Computed values

Within transition-state theory on rev-vdW-DF2//r2SCAN+rVV10, the reaction Ge-H* + InMe3 → Ge-InMe2* + CH4 (ligand exchange on a hydrogen-ended surface) on Ge(111) saturated with one H on every outermost Ge atom (1.25 nm² cell) (remark: not checked against measurements) is found to have a log rate (base 10, s⁻¹ per free site) with the gas at 1 Torr as the initial state, at 100 °C of -6.8, a log rate (base 10, s⁻¹ per free site) with the gas at 1 Torr as the initial state, at 200 °C of -5.3, a log rate (base 10, s⁻¹ per free site) with the gas at 1 Torr as the initial state, at 300 °C of -4.4, a log rate (base 10, s⁻¹ per free site) with the gas at 1 Torr as the initial state, at 400 °C of -3.7, a lg(k/s⁻¹), adsorbed state → TS, at 100 °C of 0.7 and a lg(k/s⁻¹), adsorbed state → TS, at 200 °C of 3.1.

Within r²SCAN, Sr/Ta co-doped orthorhombic Pbcn Hf0.5Zr0.5O2 with 6.25% Sr and 12.5% Ta on the cation sites (stress-free, one quasi-random Hf13Zr13Ta4Sr2O64 cell) (remark: not checked against measurements) is found to have a shortest pseudocubic lattice parameter of 4.963 Å, a middle pseudocubic lattice parameter of 5.236 Å and a longest pseudocubic lattice constant of 5.710 Å.

The Au interstitial in rutile SnO2 [No. 136] (in the lowest form on its migration path) was studied in HSE (remark: not checked against measurements), where its relaxation volume at charge +3, Fermi level at the top of the valence band equals 17.5 Å³ and its relaxation volume in charge state +3 with the Fermi level at the conduction band minimum equals 43.9 Å³.

The band of the scissor of CH2 bonded to two C (one mode per cell) at the reacting site before the step O-H* + O-Ru(EtCp)* → (O)2Ru* + EtCpH (earlier: Ru(EtCp)(dmpd) binds at O-H and loses dmpd as Hdmpd; dmpd = 2,4-dimethylpentadienyl) on amorphous SiO2 with 4.1 OH per nm² (1.5 nm² cell) was studied in r2SCAN+rVV10 (remark: not checked against measurements; one small patch, and a learned potential made the glass), where its IIR per cell (E ⊥ surface) equals 2.1 km/mol.